WC run on CdZnO2 (space group P3m1), +1.5% biaxial strain in the (0001) plane (remark: doubtful: it includes the strain energy of another functional's geometry) finished: energy relative to the unstrained cell = 10.55 meV/atom
Tersoff (force field) run on hexagonal SiO2 (silica) (space group P6422), uniaxial [11-20] strain of +0.5% finished: energy relative to the unstrained cell = 0.096 meV/atom, uniaxial stress, positive in tension = 0.429 GPa
PBEsol run on delafossite copper aluminum oxide (space group R-3m), -1.6% (0001) biaxial strain finished: energy relative to the unstrained cell = 6.073 meV/atom, mean in-plane stress, positive in tension = -5.973 GPa
PBEsol run on monoclinic V2AgLiCs4O8 (space group Cm), uniaxial [100] strain of +3% finished: energy relative to the unstrained cell = 1.213 meV/atom, uniaxial stress, positive in tension = 0.741 GPa
SevenNet-l3i5 (machine-learned potential) run on InAlPSb (space group P3m1), -2.4% biaxial strain in the (10-10) plane finished: energy relative to the unstrained cell = 8.416 meV/atom, mean in-plane stress, positive in tension = -2.020 GPa
PET-OMat-S (machine-learned potential) run on rhombohedral YCrO3 (yttrium chromite) (space group R-3c), -1% (0001) biaxial strain finished: energy relative to the unstrained cell = 2.089 meV/atom, mean in-plane stress, positive in tension = -3.325 GPa
MACE-MPA-0+D3(BJ) (machine-learned potential) run on cristobalite-type boron phosphate (space group I-4), +1.6% (001) biaxial strain finished: energy relative to the unstrained cell = 1.199 meV/atom, mean in-plane stress, positive in tension = 1.140 GPa
HSE06 run on trigonal MgGeN2 (magnesium germanium nitride) (space group P3m1), uniaxial [0001] strain of -1.6% (remark: doubtful: it includes the strain energy of another functional's geometry) finished: energy relative to the unstrained cell = -1.086 meV/atom